Calculated properties

With r2SCAN+rVV10, we obtain for a surface O atom (bonded to Si, and to Hf of the adsorbate; 0.3 Å below the adsorbate-free surface's top heavy atom) beside the adsorbed product of the step O-HfCl3* + N2H4 → O-HfCl2(NHNH2)* + HCl (earlier: HfCl4 binds at O-H and loses Cl as HCl) on α-cristobalite SiO2(101) surface with 4.9 single silanol groups per nm² (adsorbed at a surface density of 0.61 × 10¹⁴ per cm²) (remark: the product may have lower forms) a length of the O–Si bond of 1.61 angstrom and a r(O_surf–Hf_ads) of 1.95 angstrom.